First-principles data

When the gas-phase dissociative electron attachment e⁻ + SnMe3(OiPr) → SnMe2(OiPr)⁻ + CH3 is calculated with r2SCAN-D4//ωB97X-D3(BJ) (remark: not checked against measurements), the thermodynamic threshold (T = 0 K) is 0.71 eV.
When the gas-phase dissociative electron attachment e⁻ + PH(NHMe)2 → PH(NHMe)⁻ + NHMe is calculated with CCSD(T)//ωB97X-D3(BJ) (remark: not checked against measurements), the thermodynamic threshold (T = 0 K) is 2.46 eV.
When the gas-phase dissociative ionization e⁻ + SiCl2(OMe2) → SiCl2⁺ + Me2O + 2 e⁻ is calculated with PBE0-D3(BJ)//ωB97X-D3(BJ) (remark: not checked against measurements), the thermodynamic threshold (T = 0 K) is 10.12 eV.
When the gas-phase dissociative ionization e⁻ + AlMe2(AsH3) → AlMe(AsH3)⁺ + CH3 + 2 e⁻ is calculated with CCSD(T)//ωB97X-D3(BJ) (remark: not checked against measurements), the thermodynamic threshold (T = 0 K) is 8.86 eV.
We ran B2GP-PLYP-D3(BJ)//ωB97X-D3(BJ) on the gas-phase ion-pair formation e⁻ + EtSH → CH3CHSH⁺ + H⁻ + e⁻ (parent molecule: ethanethiol) (remark: not checked against measurements) and found that its thermodynamic threshold (T = 0 K) is 10.24 eV.
When the gas-phase dissociative ionization e⁻ + Si(O)MeF → SiOF⁺ + CH3 + 2 e⁻ is calculated with r2SCAN-D4//ωB97X-D3(BJ) (remark: not checked against measurements), the thermodynamic threshold (T = 0 K) is 13.71 eV.
When the gas-phase dissociative electron attachment e⁻ + SiCl3(OSiMe3) → SiCl2(OSiMe3)⁻ + Cl is calculated with PBE0-D3(BJ)//ωB97X-D3(BJ) (remark: not checked against measurements), the thermodynamic threshold (T = 0 K) is 2.32 eV.
When the gas-phase dissociative electron attachment e⁻ + TaCl5(NMe3) → TaCl5⁻ + NMe3 is calculated with PBE0-D3(BJ)//ωB97X-D3(BJ) (remark: not checked against measurements), the thermodynamic threshold (T = 0 K) is -1.48 eV.
When the reaction CH₃CF₃(g) + e⁻ → CH₃CF₂⁺(g) + F(g) + 2e⁻ (parent molecule: 1,1,1-trifluoroethane) is calculated with CCSD(T)//ωB97X-D3(BJ), the thermodynamic threshold (T = 0 K) is 13.21 eV.
We ran B2GP-PLYP-D3(BJ)//ωB97X-D3(BJ) on the gas-phase dissociative ionization e⁻ + Ru(allyl)2(cod) → Ru(allyl)(cod)⁺ + allyl + 2 e⁻ (cod: 1,5-cyclooctadiene) (remark: not checked against measurements) and found that its thermodynamic threshold (T = 0 K) is 8.98 eV.
We ran B2GP-PLYP-D3(BJ)//ωB97X-D3(BJ) on the gas-phase dissociative electron attachment e⁻ + Hdmamp → (CH3)2NCH2C(CH3)2⁻ + OH (parent molecule: 1-dimethylamino-2-methyl-2-propanol) (remark: not checked against measurements) and found that its thermodynamic threshold (T = 0 K) is 3.84 eV.
We ran CCSD(T)//ωB97X-D3(BJ) on the gas-phase dissociative electron attachment e⁻ + nOctSH → CH2CH2CH2CH2CH2CH2SH⁻ (rearranged) + C2H5 (parent molecule: 1-octanethiol) (remark: not checked against measurements) and found that its thermodynamic threshold (T = 0 K) is 1.15 eV.
When the gas-phase dissociative ionization e⁻ + Al(CH2SiMe3)Cl2 → AlCl2⁺ + CH2SiMe3 + 2 e⁻ is calculated with ωB97M-V//ωB97X-D3(BJ) (remark: not checked against measurements), the thermodynamic threshold (T = 0 K) is 11.49 eV.
We ran r2SCAN-D4//ωB97X-D3(BJ) on the electron-induced heterolytic cleavage Ti(SiCl₃)Cl₃ → Ti(SiCl₃)Cl₂⁺ + Cl⁻ in the gas phase (remark: not checked against measurements; a ground state's spin is unsure) and found that its thermodynamic threshold (T = 0 K) is 8.08 eV.
We ran PBE0-D3(BJ)//ωB97X-D3(BJ) on the gas-phase dissociative ionization e⁻ + Ir(Me-amd)(C2H4)2 → Ir(Me-amd)(C2H4)⁺ + C2H4 + 2 e⁻ (Me-amd: N,N'-dimethylacetamidinato) (remark: not checked against measurements) and found that its thermodynamic threshold (T = 0 K) is 8.32 eV.
When the reaction BClBr(g) + e⁻ → BCl⁺(g) + Br(g) + 2e⁻ is calculated with ωB97M-V//ωB97X-D3(BJ) (remark: not checked against measurements), the thermodynamic threshold (T = 0 K) is 12.45 eV.
When the gas-phase dissociative ionization e⁻ + Hf(MeCp)(NMe2)2 → Hf(MeCp)(NMe2)⁺ (rearranged) + NMe2 + 2 e⁻ is calculated with PBE0-D3(BJ)//ωB97X-D3(BJ) (remark: not checked against measurements), the thermodynamic threshold (T = 0 K) is 9.15 eV.
When the gas-phase ion-pair formation e⁻ + BHEt → BH⁻ + C2H5⁺ + e⁻ is calculated with CCSD(T)//ωB97X-D3(BJ) (remark: not checked against measurements), the thermodynamic threshold (T = 0 K) is 11.28 eV.
We ran CCSD(T)//ωB97X-D3(BJ) on the electron-induced heterolytic cleavage NbOBr₂ → NbOBr⁺ + Br⁻ in the gas phase (remark: not checked against measurements; some of this molecule's thresholds have a large triples correction) and found that its thermodynamic threshold (T = 0 K) is 8.73 eV.
We ran ωB97M-V//ωB97X-D3(BJ) on the gas-phase dissociative ionization e⁻ + NiCl2(thf) → NiCl2 + THF⁺ + 2 e⁻ (thf: tetrahydrofuran) (remark: not checked against measurements) and found that its thermodynamic threshold (T = 0 K) is 10.28 eV.
When the gas-phase DEA channel WCl(NH₂) + e⁻ → WCl⁻ + NH₂ is calculated with CCSD(T)//ωB97X-D3(BJ) (remark: not checked against measurements; a ground state's spin is unsure), the thermodynamic threshold (T = 0 K) is 2.51 eV.
When the gas-phase dissociative ionization e⁻ + AlH(tBu) → AlH + tBu⁺ + 2 e⁻ is calculated with PBE0-D3(BJ)//ωB97X-D3(BJ) (remark: not checked against measurements), the thermodynamic threshold (T = 0 K) is 8.19 eV.
We ran B2GP-PLYP-D3(BJ)//ωB97X-D3(BJ) on dissociative electron attachment to gas-phase SiHBrI yielding Br⁻ and SiHI (remark: not checked against measurements) and found that its thermodynamic threshold (T = 0 K) is -0.56 eV.
When the gas-phase ion-pair formation e⁻ + Sb(vinyl) → Sb⁻ + C2H3⁺ + e⁻ is calculated with PBE0-D3(BJ)//ωB97X-D3(BJ) (remark: not checked against measurements), the thermodynamic threshold (T = 0 K) is 10.16 eV.
When the dissociative attachment process e + Si(O)HBr → H + SiOBr⁻ in the gas phase is calculated with ωB97M-V//ωB97X-D3(BJ) (remark: not checked against measurements), the thermodynamic threshold (T = 0 K) is 0.14 eV.
We ran B2GP-PLYP-D3(BJ)//ωB97X-D3(BJ) on the gas-phase dissociative ionization e⁻ + BH2(NMe2) → BH(NMe2) + H⁺ + 2 e⁻ (remark: not checked against measurements) and found that its thermodynamic threshold (T = 0 K) is 18.03 eV.
When the dissociative attachment process e + WClBr₄ → Br + WClBr₃⁻ in the gas phase is calculated with r2SCAN-D4//ωB97X-D3(BJ) (remark: not checked against measurements), the thermodynamic threshold (T = 0 K) is 0.16 eV.
We ran r2SCAN-D4//ωB97X-D3(BJ) on the electron-induced heterolytic cleavage PtBr₃ → PtBr₂⁺ + Br⁻ in the gas phase (remark: not checked against measurements; a ground state's spin is unsure) and found that its thermodynamic threshold (T = 0 K) is 8.40 eV.
We ran CCSD(T)//ωB97X-D3(BJ) on the gas-phase dissociative electron attachment e⁻ + SnH3(tBu) → SnH2(tBu)⁻ + H (remark: not checked against measurements) and found that its thermodynamic threshold (T = 0 K) is 1.32 eV.
When the gas-phase dissociative ionization e⁻ + SeHEt → SeEt + H⁺ + 2 e⁻ is calculated with PBE0-D3(BJ)//ωB97X-D3(BJ) (remark: not checked against measurements), the thermodynamic threshold (T = 0 K) is 16.76 eV.
We ran B2GP-PLYP-D3(BJ)//ωB97X-D3(BJ) on the gas-phase ion-pair formation e⁻ + ZrCl3(dmp) → ZrCl2(dmp)⁺ + Cl⁻ + e⁻ (dmp: 3-dimethylaminopropyl) (remark: not checked against measurements) and found that its thermodynamic threshold (T = 0 K) is 7.00 eV.
We ran PBE0-D3(BJ)//ωB97X-D3(BJ) on dissociative electron attachment to gas-phase AlH₂Cl yielding Cl⁻ and AlH₂ (remark: not checked against measurements) and found that its thermodynamic threshold (T = 0 K) is 1.48 eV.